Calculated properties

| formula | space group | case | method | remark | result |
|---|---|---|---|---|---|
| TaW5 | Cmmm, No. 65 | -3.6% uniaxial deformation along [001], cell otherwise fixed | DFT (PBEsol) | without LO-TO splitting | top optical phonon 247 cm-1 |
| BaSrMgAs2 | Cmc2_1, No. 36 | - | TASK | - | mean electron mass 0.38 m_e |
| MgIn2SnN4 | I-42m, No. 121 | in the MgGa2SnN4 lattice | hybrid DFT (HSE06) | - | theoretical smallest direct gap 1.927 eV |
| Nb2Fe3Sn2 | R3m, No. 160 | - | DFT (r2SCAN) | - | density 9.032 g/cm³; mean distance to the nearest neighbour 2.578 Å; lattice constant a 4.264 Å; lattice constant c 20.70 Å; mean distance from the Fe site to its first shell of neighbours 2.736 Å |